Computed values

crystal, symmetry, case, functional, E_vac − EF [eV]
tetragonal intermetallic Mn2Ga5, "P4/mbm, No. 127", "(100) facet, 13.0 Å film", r2SCAN, 4.22
tetragonal rubidium cobalt fluoride (Rb2CoF4), "I4/mmm, No. 139", "(001) facet, 6.8 Å film", r2SCAN, 2.27
rhombohedral hafnium zinc nitride (Hf2ZnN), "R-3m, No. 166", "(11-20) facet, 8.0 Å film", HSE06, 3.22
tetragonal intermetallic La4Ag3Cu, "P4/mmm, No. 123", "(110) facet, 5.2 Å film", HSE06, 2.76
rhombohedral gold chromium telluride (AuCrTe2), "R-3m, No. 166", "(11-20) facet, 5.9 Å film", r²SCAN+rVV10, 5.13
intermetallic Au4InGa2, -, "(10-11)-cut slab, about 11 Å thick (on the ordered crystal's own axes), with Sn for the outermost Ga", PBEsol, 4.53
orthorhombic intermetallic CuSn2, "Pnma, No. 62", "(100) facet, 8.0 Å film", SG4, 4.10
cubic intermetallic ScAuZnAl, "F-43m, No. 216", "(110) facet, 6.8 Å film", r2SCAN, 4.12